{"formula": "Ca₂RaSb₂", "sg": "P-3m1, no. 164", "case": "Sb-site S, 1 out of 12", "xc": "HSE06", "remark": "doubtful", "net spin magnetization integrated over the cell [μ_B]": 0.500, "maximum spin magnetic moment on a single atom [μ_B]": 0.011}
{"formula": "A-Gd₂O₃", "xc": "r2SCAN", "net spin magnetization integrated over the cell [μ_B]": 84, "maximum spin magnetic moment on a single atom [μ_B]": 6.906}
{"formula": "FNaO₄PY", "sg": "C2/m, no. 12", "case": "Y-site Ca, 1 out of 4", "xc": "PBEsol", "net spin magnetization integrated over the cell [μ_B]": 1, "maximum spin magnetic moment on a single atom [μ_B]": 0.104}
{"formula": "AgAl₂LiSe₄", "sg": "I-4, no. 82", "case": "neutral vacant Al site (site 2 of 2), simulation box of 32 atoms", "xc": "r2SCAN", "net spin magnetization integrated over the cell [μ_B]": 3, "maximum spin magnetic moment on a single atom [μ_B]": 0.330}
{"formula": "h-BN", "sg": "P63/mmc", "case": "Zn substituting for B, 1 in 24", "xc": "r2SCAN", "net spin magnetization integrated over the cell [μ_B]": 1, "maximum spin magnetic moment on a single atom [μ_B]": 0.158}
{"formula": "3C-AlN", "case": "Al-site Co, Co doping level: 12.5%", "xc": "HSE06", "net spin magnetization integrated over the cell [μ_B]": 4, "maximum spin magnetic moment on a single atom [μ_B]": 2.900}
{"formula": "LiMnO2", "sg": "Fddd", "case": "neutral Li-on-Mn antisite, 32-atom cell", "xc": "r2SCAN", "net spin magnetization integrated over the cell [μ_B]": 4, "maximum spin magnetic moment on a single atom [μ_B]": 3.371}
{"formula": "Al₂La₅Ru₃", "sg": "I2₁3, no. 199", "case": "Ru-site Fe, 1 out of 12", "xc": "r²SCAN+rVV10", "remark": "doubtful: the moment doesn't fit the electron count, so bands are partly filled on this k-mesh", "net spin magnetization integrated over the cell [μ_B]": 2.183, "maximum spin magnetic moment on a single atom [μ_B]": 2.271}
{"formula": "BeCdS₄Zn₂", "sg": "Cm, no. 8", "case": "S-site Cl (site 1 of 8), 1 out of 16", "xc": "r²SCAN+rVV10", "remark": "doubtful: the moment doesn't fit the electron count, so bands are partly filled on this k-mesh", "net spin magnetization integrated over the cell [μ_B]": 0.778, "maximum spin magnetic moment on a single atom [μ_B]": 0.081}
{"formula": "AgFSrTe", "sg": "P4/nmm, no. 129", "case": "Te-site P, 1 out of 8", "xc": "PBEsol", "remark": "doubtful", "net spin magnetization integrated over the cell [μ_B]": 0.329, "maximum spin magnetic moment on a single atom [μ_B]": 0.075}
{"formula": "CaMgO₆Ti₂", "sg": "R3, no. 146", "case": "Mg-site Ga, 1 out of 4", "xc": "LDA", "net spin magnetization integrated over the cell [μ_B]": 0.983, "maximum spin magnetic moment on a single atom [μ_B]": 0.143}
{"formula": "Al₅As₂P₃", "sg": "C2, no. 5", "case": "neutral vacant As site, simulation box of 30 atoms", "xc": "WC", "net spin magnetization integrated over the cell [μ_B]": 0.988, "maximum spin magnetic moment on a single atom [μ_B]": 0.051}